When TaW2Mo2 (space group Cm, monoclinic) (+1.12% shear strain between [010] and [100]) is calculated with PBEsol, the average distance from each atom to its closest neighbor is 2.717 angstrom, the d_min(Ta–first shell) is 2.737 angstrom and the longest center-to-vertex distance in the Ta coordination polyhedron is 2.783 angstrom.
When MnGe3S2Se2 (space group Imm2, orthorhombic) (-1.5% biaxial strain in the (001) plane) is calculated with MACE-MPA-0 (machine-learned potential), the energy difference ΔE with respect to the unstrained lattice is 4.837 meV per atom and the average in-plane stress (tensile positive) is -2.551 GPa.
When ordered HgSe0.8Te0.2 (space group I-4m2, tetragonal) (+2% uniaxial strain along [001]) is calculated with PBEsol (remark: without LO-TO splitting), the highest phonon wavenumber at q = 0 (without LO–TO splitting) is 162 cm^-1.
When ordered ZnS0.5Se0.5 (space group P-4m2, tetragonal) is calculated with PBE+D3 (remark: doubtful: it includes the strain energy of another functional's geometry), the formation energy per atom is -0.8 eV atom⁻¹.